DFT results

| Compound | Symmetry | Case | Method | Remark | Result | observed |
|---|---|---|---|---|---|---|
| rhombohedral ScBiMn₂O₆ | R3 | - | DFT (PBE) | doubtful | hole effective mass (harmonic mean over directions) 2.995 m₀; largest on-site spin moment 4.223 μ_B | - |
| rhombohedral scandium aluminate (ScAlO₃) | R32 | +2% axial strain along [0001] at fixed cross-section | vdW-DF | doubtful | hole effective mass (harmonic mean over directions) 1.797 m₀ | - |
| trigonal CdGeSb₂Se₅ | P3m1 | ε_biax = -1% in the (0001) plane | rev-vdW-DF2 | doubtful: the gap is so narrow that the bands may be inverted | hole effective mass (harmonic mean over directions) 0.385 m₀ | - |
| tetragonal chalcocite (cuprous sulfide) | - | - | DFT (PBEsol) | - | hole effective mass (harmonic mean over directions) 0.959 m₀ | Cu2S (γ): hole mass = 1.7 m_e (300 K) |
| tetragonal barium aluminum tantalate (Ba₂AlTaO₆) | P4/mmm | ε_biax = +1% in the (001) plane | RPBE | doubtful | hole effective mass (harmonic mean over directions) 1.381 m₀ | - |
| hexagonal PbFCl | P6₃/mmc | - | DFT (PBEsol) | - | hole effective mass (harmonic mean over directions) 0.792 m₀ | - |
| W2MoS4Se2 | - | sheet, +1% biaxial strain in its plane | DFT (PBEsol) | doubtful | hole effective mass (harmonic mean over directions) 0.475 m₀ | - |
| BiSbSeTe₂ | - | 2D slab, +4% in-plane biaxial strain | rSCAN | - | hole effective mass (harmonic mean over directions) 0.634 m₀ | - |
| In₃GaSe₃S | - | 2D slab, +0.75% in-plane biaxial strain | DFT-LDA | doubtful | hole effective mass (harmonic mean over directions) 2.869 m₀ | - |
| Pb2ZrTiO6 | Pmm2 | +0.5% biaxial strain in the (001) plane | r2SCAN meta-GGA | doubtful | hole effective mass (harmonic mean over directions) 0.566 m₀ | - |
| 24R-ZnS | R3m | +1% uniaxial strain along [0001] | DFT (PBEsol) | - | hole effective mass (harmonic mean over directions) 0.406 m₀; strain energy 0.635 meV per atom; uniaxial stress σ (positive in tension) 1.211 GPa | unstrained ZnS (phase not stated): hole mass = 0.58 m_e |
| monoclinic SnGeSiO₆ | P2 | - | r2SCAN meta-GGA | doubtful | hole effective mass (harmonic mean over directions) 2.753 m₀ | - |
| CuPt-type InGaP₂ | - | ε_biax = +1.5% in the (0001) plane | PBE+D3(BJ) | - | hole effective mass (harmonic mean over directions) 0.161 m₀; strain energy 4.765 meV per atom; average in-plane normal stress (+ tensile, − compressive) 2.159 GPa | - |
| chalcopyrite copper aluminum sulfide | - | uniaxial strain ε = +1% along [100] | revPBE+D3(BJ) | - | hole effective mass (harmonic mean over directions) 0.744 m₀ | unstrained CuAlS2 (I-42d): hole mass = 1.1 m_e (single crystal, heavy holes, topmost valence band V1, from exciton translation mass 1.0-1.3, exciton reflectivity analysis) |
| monoclinic Mg₃Be₃Zn₂S₈ | C2/m | under an applied pressure of 8 GPa | GLLB-SC | - | hole effective mass (harmonic mean over directions) 0.608 m₀ | - |
| orthorhombic BST50 (BaSrTi₂O₆) | Amm2 | ε_biax = -0.5% in the (010) plane | rev-vdW-DF2 | - | hole effective mass (harmonic mean over directions) 1.160 m₀ | - |
| rhombohedral SnSi₄C₅ | R3m | uniaxial strain ε = -1.6% along [0001] | DFT (PBE) | - | hole effective mass (harmonic mean over directions) 0.632 m₀; strain energy 4.469 meV per atom; uniaxial stress σ (positive in tension) -7.664 GPa | - |
| Sc3InAl2N6 | C2 | -2% uniaxial strain along [001] | rev-vdW-DF2 | - | hole effective mass (harmonic mean over directions) 0.524 m₀ | - |
| monoclinic Mo₄Se₃Te₅ | Pm | ε_biax = -1% in the (001) plane | GLLB-SC | doubtful | hole effective mass (harmonic mean over directions) 1.596 m₀ | - |
| rhombohedral Pb₃NbPO₈ | R3m | - | rev-vdW-DF2 | doubtful | hole effective mass (harmonic mean over directions) 3.072 m₀ | - |
| orthorhombic Ga₂B₃N₄P | Imm2 | - | r2SCAN meta-GGA | - | hole effective mass (harmonic mean over directions) 0.394 m₀ | - |
| BiScO3 | R3c | -1.5% biaxial strain in the (0001) plane, other dimensions held | DFT (PBE) | doubtful | hole effective mass (harmonic mean over directions) 2.224 m₀ | - |
| rhombohedral Sc₂InGa₂N₅ | R3̄m | using the Sc₂InAl₂N₅ cell parameters | DFT (PBE) | doubtful | hole effective mass (harmonic mean over directions) 0.463 m₀ | - |
| orthorhombic aluminium tantalate (AlTaO₄) | Cmc2₁ | uniaxial strain ε = +1.5% along [001] | DFT (PBE) | doubtful | hole effective mass (harmonic mean over directions) 1.308 m₀ | - |